| formula | space group | case | functional | computed minimum direct band gap [eV] |
|---|---|---|---|---|
| sodium magnesium tin selenide (Na$_{2}$MgSnSe$_{4}$) | No. 82 | (1 0 0) surface plane, film 6.9 angstroms in thickness | HISS | 3.145 |
| scandium zirconium oxide (Sc$_{2}$Zr$_{2}$O$_{7}$) | No. 12 | (0 1 0) surface plane, film 13.3 angstroms in thickness | DFT (PBEsol) | 3.942 |